DFT results

Task: estimate the r²SCAN result for the Sr-Ta-Ir-Al compound SrTaIr2Al in #119.
Answer: mean Bader effective charge QB of Sr 1.37 e, mean Bader effective charge QB of Ta 1.28 e, mean Bader effective charge QB of Ir -2.28 e and mean Bader effective charge QB of Al 1.91 e

Q: What does r²SCAN give for the Ba-Au-In compound Ba8Au2In3 in #65?
A: The mean Bader effective charge QB of Ba is 0.99 e, the mean Bader effective charge QB of Au is -1.75 e and the mean Bader effective charge QB of In is -1.48 e.

Q: What does r²SCAN give for the Sc-Ga-Bi compound Sc6GaBi2 in #189?
A: The mean Bader effective charge QB of Sc is 1.22 e, the mean Bader effective charge QB of Ga is -2.93 e and the mean Bader effective charge QB of Bi is -2.20 e.

Q: What does r2SCAN+U give for Cs2NpCl4F2 in #139?
A: The mean Bader effective charge QB of Cs is 0.90 e, the mean Bader effective charge QB of Np is 2.50 e, the mean Bader effective charge QB of Cl is -0.72 e and the mean Bader effective charge QB of F is -0.71 e.

Task: estimate the r²SCAN result for the Cr-Pt-Cu compound CrPt6Cu5 in #71.
Answer: mean Bader effective charge QB of Cr 1.18 e, mean Bader effective charge QB of Pt -0.51 e and mean Bader effective charge QB of Cu 0.38 e

Task: estimate the r²SCAN result for the La-Ag-Ga compound La2Ag3Ga in #44.
Answer: mean Bader effective charge QB of La 1.49 e, mean Bader effective charge QB of Ag -0.80 e and mean Bader effective charge QB of Ga -0.59 e

Task: estimate the r²SCAN result for Cs2PbTa6Cl18 in R-3.
Answer: mean Bader effective charge QB of Cs 0.89 e, mean Bader effective charge QB of Pb 1.38 e, mean Bader effective charge QB of Ta 1.44 e and mean Bader effective charge QB of Cl -0.65 e

Q: What does r2SCAN+rVV10 give for Rb2Au2P2S6 in #12?
A: The mean Bader effective charge QB of Rb is 0.84 e, the mean Bader effective charge QB of Au is 0.11 e, the mean Bader effective charge QB of P is 1.29 e and the mean Bader effective charge QB of S is -0.75 e.

Q: What does r²SCAN give for Ba3La2MoO9 (barium lanthanum molybdenum oxide) in #164?
A: The mean Bader effective charge QB of Ba is 1.60 e, the mean Bader effective charge QB of La is 2.06 e, the mean Bader effective charge QB of Mo is 2.91 e and the mean Bader effective charge QB of O is -1.32 e.

Task: estimate the r²SCAN result for the Sc-V-Pt compound ScV2Pt9 in #123.
Answer: mean Bader effective charge QB of Sc 1.72 e, mean Bader effective charge QB of V 1.42 e and mean Bader effective charge QB of Pt -0.51 e

Q: What does r²SCAN give for TmPt2B (thulium platinum boride) in #180?
A: The mean Bader effective charge QB of Tm is 1.81 e, the mean Bader effective charge QB of Pt is -1.07 e and the mean Bader effective charge QB of B is 0.33 e.

Task: estimate the r2SCAN+rVV10 result for C10H13N3O7 in #4.
Answer: mean Bader effective charge QB of C 0.26 e, mean Bader effective charge QB of H 0.18 e, mean Bader effective charge QB of O -0.73 e and mean Bader effective charge QB of N 0.03 e

Task: estimate the r2SCAN+U result for ZnFeGe2O6 in C2/c.
Answer: mean Bader effective charge QB of Zn 1.41 e, mean Bader effective charge QB of Fe 1.52 e, mean Bader effective charge QB of Ge 2.45 e and mean Bader effective charge QB of O -1.31 e

Q: What does r²SCAN give for the V-Au compound V3Au in #65?
A: The mean Bader effective charge QB of V is 0.27 e and the mean Bader effective charge QB of Au is -0.81 e.

Q: What does r²SCAN give for Y2Ir3AlSi4 (yttrium iridium aluminum silicide) in #115?
A: The mean Bader effective charge QB of Y is 1.78 e, the mean Bader effective charge QB of Ir is -2.40 e, the mean Bader effective charge QB of Al is 1.90 e and the mean Bader effective charge QB of Si is 0.43 e.

Task: estimate the r²SCAN result for AgTa3O8 (silver tantalum oxide) in #14.
Answer: mean Bader effective charge QB of Ag 0.76 e, mean Bader effective charge QB of Ta 3.02 e and mean Bader effective charge QB of O -1.23 e

Task: estimate the r²SCAN result for La2RuAuC in P4/mmm.
Answer: mean Bader effective charge QB of La 1.59 e, mean Bader effective charge QB of Ru -0.42 e, mean Bader effective charge QB of Au -1.30 e and mean Bader effective charge QB of C -1.45 e

Task: estimate the r²SCAN result for Na2PdO2 (sodium palladium oxide) in #71.
Answer: mean Bader effective charge QB of Na 0.85 e, mean Bader effective charge QB of Pd 0.63 e and mean Bader effective charge QB of O -1.17 e

Task: estimate the r²SCAN result for Sr2Ti6O11N2 in Cm.
Answer: mean Bader effective charge QB of Sr 1.67 e, mean Bader effective charge QB of Ti 2.25 e, mean Bader effective charge QB of O -1.26 e and mean Bader effective charge QB of N -1.48 e

Q: What does r²SCAN give for La2Au3Ge in Fmmm?
A: The mean Bader effective charge QB of La is 1.67 e, the mean Bader effective charge QB of Au is -0.93 e and the mean Bader effective charge QB of Ge is -0.54 e.

Task: estimate the r²SCAN result for the Sr-Co-Sn compound SrCoSn2 in #63.
Answer: mean Bader effective charge QB of Sr 1.39 e, mean Bader effective charge QB of Co -0.35 e and mean Bader effective charge QB of Sn -0.52 e

Task: estimate the r²SCAN result for Li2(SH)(SeH) in #6.
Answer: mean Bader effective charge QB of Li 0.89 e, mean Bader effective charge QB of H -0.07 e, mean Bader effective charge QB of Se -0.79 e and mean Bader effective charge QB of S -0.85 e

Q: What does r²SCAN give for NaAg2BiO4 in P4/nmm?
A: The mean Bader effective charge QB of Na is 0.88 e, the mean Bader effective charge QB of Ag is 0.88 e, the mean Bader effective charge QB of Bi is 1.75 e and the mean Bader effective charge QB of O is -1.10 e.

Task: estimate the r²SCAN result for the Y-Nb-Pt-Sn compound YNbPt2Sn2 in #31.
Answer: mean Bader effective charge QB of Y 1.73 e, mean Bader effective charge QB of Nb 1.45 e, mean Bader effective charge QB of Pt -1.76 e and mean Bader effective charge QB of Sn 0.17 e

Task: estimate the r²SCAN result for SrPt3P (strontium platinum phosphide) in #63.
Answer: mean Bader effective charge QB of Sr 1.43 e, mean Bader effective charge QB of Pt -0.53 e and mean Bader effective charge QB of P 0.15 e

Q: What does r²SCAN give for Li9NS3 in #221?
A: The mean Bader effective charge QB of Li is 0.87 e, the mean Bader effective charge QB of N is -2.47 e and the mean Bader effective charge QB of S is -1.78 e.

Task: estimate the r²SCAN result for MgGaAl in P-6m2.
Answer: mean Bader effective charge QB of Mg 1.55 e, mean Bader effective charge QB of Ga -1.60 e and mean Bader effective charge QB of Al 0.05 e

Task: estimate the r²SCAN result for the Ca-Pt-Ag compound Ca8PtAg2 in #8.
Answer: mean Bader effective charge QB of Ca 1.08 e, mean Bader effective charge QB of Pt -3.27 e and mean Bader effective charge QB of Ag -2.68 e

Task: estimate the r²SCAN result for La3Al2Si4 (lanthanum aluminum silicide) in #12.
Answer: mean Bader effective charge QB of La 1.32 e, mean Bader effective charge QB of Al 1.35 e and mean Bader effective charge QB of Si -1.66 e

Task: estimate the r²SCAN result for ZnIrTeO6 in P-31c.
Answer: mean Bader effective charge QB of Zn 1.46 e, mean Bader effective charge QB of Ir 1.82 e, mean Bader effective charge QB of Te 3.28 e and mean Bader effective charge QB of O -1.09 e

Q: What does r²SCAN give for the La-Mg-Ga compound LaMg4Ga2 in #65?
A: The mean Bader effective charge QB of La is 1.39 e, the mean Bader effective charge QB of Mg is 0.87 e and the mean Bader effective charge QB of Ga is -2.38 e.

Q: What does r2SCAN+U+rVV10 give for Cu2AuBr8 (copper gold bromide) in #12?
A: The mean Bader effective charge QB of Cu is 0.67 e, the mean Bader effective charge QB of Au is 0.55 e and the mean Bader effective charge QB of Br is -0.24 e.